DFT (PBEsol) predicts that Mg3In2Se6 (R3) has a shear modulus (Hill average) of 13.48 GPa, a Young's modulus (Hill average) of 35.19 GPa, an elastic constant C11 of 45.64 GPa, an elastic constant C12 of 22.26 GPa, an elastic constant C13 of 19.07 GPa and an elastic constant C33 of 60.35 GPa.
PET-OMAD-S (machine-learned potential) predicts that Zr6Al3CN2 (C2/m) has a shear modulus (Hill average) of 75.54 GPa, a Young's modulus (Hill average) of 188.4 GPa, a Poisson's ratio (Hill average) of 0.247, a longitudinal speed of sound in a polycrystal of 6.308 km/s, a transverse speed of sound in a polycrystal of 3.654 km/s and an elastic Debye temperature of 475.8 K.